Computed values

Calculations on Mg on Si's site next to vanadium (V, which isn't a vacancy) on Si's site in 4H-SiC in P63mc (4H polytype, charge 0, spin 1/2, on the hexagonal site of Si and the quasi-cubic site of Si, about C1 symmetry, nucleus: V with 4 C at 1.82 to 1.94 Å, part of the defect, 4.98 Å from the atom with the most spin) with HSE (remark: transition-metal guests' couplings missed their lab check) yield a smallest-magnitude principal value of the ⁵¹V hyperfine tensor of 0.65 MHz, a principal ⁵¹V hyperfine coupling constant of intermediate magnitude of 1.99 MHz, a ⁵¹V principal hyperfine parameter A_ii of greatest magnitude of 3.31 MHz and a core part of the ⁵¹V Fermi-contact hyperfine constant A_FC of -0.31 MHz.
With HSE, we obtain for vanadium (V, which isn't a vacancy) on Ga's site in zinc-blende GaAs in F-43m (charge -1, spin 3/2, about C3v symmetry, nucleus: V with 4 As at 2.50 to 2.51 Å, part of the defect and with the most spin) (remark: transition-metal guests' couplings missed their lab check; the orbital term is left out, and may be large) a smallest-magnitude principal value of the ⁵¹V hyperfine tensor of -31.6 MHz, a principal ⁵¹V hyperfine coupling constant of intermediate magnitude of -65.9 MHz, a ⁵¹V principal hyperfine parameter A_ii of greatest magnitude of -65.9 MHz and a core part of the ⁵¹V Fermi-contact hyperfine constant A_FC of -216 MHz.